At the DFT-r2SCAN level, a (010) film of OsMgO4 (about 13 Å thick ({110} on the underlying tetragonal axes), with S for the outermost O) shows a magnetic moment of 0.12 μB/atom.

According to MEAM (force field), Ni3Fe3CoMn in I4mm has a volume of 11.5 Å³/atom.

According to PET-OMAD-S (machine-learned potential), MoNbAs3 in Cm has a formation energy of -0.37 eV/atom.

At the DFT-HSE06 level, GaPt3Ba2 in Pmm2 shows a density of states within about 0.4 eV of the Fermi level of 0.400 states/eV per atom.

According to TM, tantalum at the titanium position (Ta(Ti)) in L12 Pd3Ti (1 in 8) (remark: doubtful) has a density of states within about 0.4 eV of the Fermi level of 1.057 states/eV per atom.

According to r2SCAN-L, the (100) surface plane of Mn4YSi2 in Cmmm (9.6 Å film) has a density of states within about 0.2 eV of the Fermi level of 0.920 states/eV per atom.

According to r2SCAN+rVV10, a sheet of ZnPbO2 in P4mm (2 layers) has a cleavage energy of 0.36 J/m2.

At the PET-OMat-S (machine-learned potential) level, a neutral aluminum-site vacancy (V(Al)) (4-fold site) in Al2Ga5N5P2 in P1 (28-atom cell, from the pure elements) shows a formation energy of 4.31 eV.

At the DFT-PBEsol level, a neutral gallium-site vacancy (V(Ga)) in GaAuBa in P213 (24-atom cell, from the pure elements) shows a formation energy of 1.98 eV.

At the DFT-HSE06 level, Na substituting for Ca in Ca3TlN in Pm-3m (1 in 24) shows a substitution energy of 1.29 eV.

According to DFT-r2SCAN, ordered Ta0.5Nb0.5NiSi in Pmn21 has a density of 9.298 g/cm³, a mean distance to the nearest neighbour of 2.396 Å, a lattice constant a of 3.669 Å, a lattice constant b of 6.197 Å, a lattice constant c of 7.028 Å and a mean distance from Nb to its 11 nearest neighbours of 2.744 Å.

At the DFT-r2SCAN level, iron at the copper position (Fe(Cu)) in Sn4CuCo in P4/mmm (1 in 4) shows a substitution energy of 0.66 eV.

According to optPBE-vdW, a neutral cerium-site vacancy (V(Ce)) in NiCeSb2 in P4/nmm (32-atom cell, from the pure elements) (remark: doubtful: it includes the strain energy of another functional's geometry) has a formation energy of 3.62 eV.

According to MS-PBEl, platinum at the palladium position (Pt(Pd)) in NiPdScSi3 in C2/m (1 in 8) (remark: doubtful: it includes the strain energy of another functional's geometry) has a substitution energy of -0.45 eV.

At the r2SCAN+D3(BJ)-ATM level, Cd substituting for Al (site 1 of 2) in HgAl2S4 in I-4 (1 in 10) shows a substitution energy of 3.17 eV.

According to PET-OMat-S (machine-learned potential), neutral rhodium on the antimony site (Rh(Sb)) (site 3 of 3) in AuRh3La2Sb4 in P-4m2 (30-atom cell, from the pure elements) has a formation energy of 2.11 eV.

According to BEEF-vdW, the (110) surface plane of BeSr3N2O in P4/mmm (10.6 Å film) has an ionization potential of 3.08 eV.

At the DFT-PBEsol level, Zr6Ga2Al in P-62m shows a volume of 20.2 Å³/atom.

According to DFT-PBEsol, the (10-10) surface plane of AgCo in P-3m1 (9.3 Å film) has a density of states within about 0.2 eV of the Fermi level of 0.810 states/eV per atom, a spin polarisation near the Fermi level of -59.99 % and a largest spin moment on one atom of 1.758 μB.

At the r2SCAN+SOC level, the (10-11) surface plane of Au3Pd3Sc in R-3 (11.8 Å film) (remark: doubtful: it includes the strain energy of another functional's geometry) shows a surface energy of 1.39 J/m2.

At the HISS+SOC level, the (100) surface plane of Sn2NiAuBa in P4/nmm (4.7 Å film) shows a theoretical band gap of 0.00 eV.

According to N12, Ni5Pt3 in Cmmm has a density of states within about 0.4 eV of the Fermi level of 1.581 states/eV per atom, a spin polarisation near the Fermi level of -39.22 % and a largest spin moment on one atom of 0.622 μB.

According to HLE16, As substituting for O (site 1 of 4) in Ag2ZnSiO4 in Pc (1 in 16) (remark: doubtful) has a theoretical widest gap near the Fermi level of 1.185 eV.

According to rVV10, ordered Mg2SeI0.5Br1.5 in Cm has a hole mass (harmonic mean over directions) of 0.587 m_e, a shear modulus (Hill average) of 14.64 GPa, a Young's modulus (Hill average) of 37.34 GPa, a highest zone-centre vibration of the computed cell of 314.1 cm⁻¹, an energy of mixing from Mg2SeI2 and Mg2SeBr2 in the P-3m1 structure of 3.071 meV/atom and a Poisson's ratio (Hill average) of 0.275.